Computed values

| crystal | symmetry | case | functional | result |
|---|---|---|---|---|
| monoclinic hafnia | P2_1/c, no. 14 | Sc–Sc complex (Sc_{Hf}–Sc_{Hf}), charge state 0 | r²SCAN | O QTAIM charge (single atom, 3.0 Å from the defect centre, higher-valued of 2 site types there) -1.30 e; Bader charge of one O atom 3.1 Å from the defect center -0.74 e; Bader charge of one O atom 3.2 Å from the defect center -1.30 e; Bader charge of one Hf atom 3.4 Å from the defect center 2.64 e; Bader charge of one O atom 3.8 Å from the defect center -1.34 e; Bader charge of one O atom 3.9 Å from the defect center -1.35 e |
| monoclinic ZrO2 | P21/c | Hf on Zr's site next to interstitial H, charge -1 | r²SCAN | Bader charge of one O atom 0.6 Å from the defect center -1.34 e; mean Bader charge per atom for 2 Zr atoms lying 2.0 Å from the defect center 2.58 e; Bader charge of one O atom 2.2 Å from the defect center -1.29 e; Bader charge of one O atom 2.3 Å from the defect center -1.36 e; Bader charge of one O atom 2.4 Å from the defect center -1.35 e; Bader charge of one Zr atom 2.6 Å from the defect center 2.65 e |